Simulation summary

Ta2B on diamond(001) by r²SCAN with HSE06 band edges (remark: this method failed its lab check) -> electron injection barrier 3.94 eV, hole injection barrier 1.35 eV